Simulation summary

BaV₁₀O₁₅ (Cmce, orthorhombic) / r2SCAN+U / net magnetic moment μ: 0.00 Bohr magnetons per atom
HoOCl (P4/nmm, tetragonal), n-type conduction / r2SCAN with spin–orbit coupling / maximum PF/τ at 300 K: 13 ×10¹⁰ W/(m K² s) / maximum PF/τ at 600 K: 47 ×10¹⁰ W/(m K² s) / maximum PF/τ at 900 K: 82 ×10¹⁰ W/(m K² s)
Rb₂PtCl₆ (Fm3̄m, cubic), n-type conduction / r2SCAN with spin–orbit coupling / Seebeck coefficient (1e+18 cm⁻³ doping, 900 K): -688 μV/K / Seebeck coefficient (1e+19 cm⁻³ doping, 900 K): -490 μV/K / Seebeck coefficient (1e+20 cm⁻³ doping, 900 K): -294 μV/K / Seebeck coefficient (1e+21 cm⁻³ doping, 900 K): -114 μV/K
LiSr₂Fe₂N₃ (C2/c, monoclinic), T = 300 K / DFT (r2SCAN) / phonon thermal conductivity in the a direction inside one 100 nm grain: 4.4 W m⁻¹ K⁻¹ / b-axis lattice thermal conductivity of a single 100 nm grain: 3.4 W m⁻¹ K⁻¹ / κL along c in a single 100 nm grain: 3.9 W m⁻¹ K⁻¹
3R-WSe₂, T = 300 K / r2SCAN+rVV10 / v_median of heat carriers along the axis of largest κ: 2.3 km s⁻¹ / median lifetime of phonons carrying heat along the best-conducting direction: 44 ps
Sr₃Au₂ (R3̄, rhombohedral) / DFT (r2SCAN) / one-dimensional r.m.s. amplitude of vibration of strontium atoms at 298 K: 0.134 angstrom / one-dimensional r.m.s. amplitude of vibration of gold atoms at 298 K: 0.148 angstrom
orthorhombic PdSe₂, T = 600 K / r2SCAN+rVV10 / cubic force at classical thermal amplitudes (% of harmonic): 24 / percent 4-phonon contribution to τ⁻¹ of heat-carrying phonons: 22 / Wigner coherence term as a percentage of total κL: 3
K₄Hf₅O₁₂ (P3̄m1, trigonal), T = 300 K / DFT (r2SCAN) / phonon thermal conductivity in the a direction inside one 100 nm grain: 3.5 W m⁻¹ K⁻¹ / b-axis lattice thermal conductivity of a single 100 nm grain: 3.5 W m⁻¹ K⁻¹ / κL along c in a single 100 nm grain: 2.4 W m⁻¹ K⁻¹